## InGaSSe in P6̄m2
PBE+D3(BJ) results
remark: without LO-TO splitting
highest zone-center phonon: 318 cm⁻¹

## stannite-type Cu₂HgGeS₄, biaxially strained by +1.5% in the (001) plane
HSE03 results
calculated band gap: 0.77 eV
experiment: unstrained Cu2HgGeS4 (high-temperature orthorhombic, Pmn21): band gap 1.6 eV